Simulation summary

Within GGA-PBEsol, a supported Rh4 cluster on the bare (10-10) facet of ZnO in the wurtzite (B4) structure (unreacted with the surface) (remark: the same calculation in r2SCAN+rVV10 missed its lab check; its magnetic state differs between methods; the flat form isn't level) is found to have an energy of the heaped or upright form less the flat-lying form of -0.28 eV. Within RPBE, Ti_4 adsorbed on pristine β-Mo2N(001) (unreacted with the surface) (remark: the same calculation in r2SCAN+rVV10 missed its lab check; rests on an intact structure that is metastable against reacting with the surface) is found to have an energy of the heaped or upright form less the flat-lying form of 2.13 eV.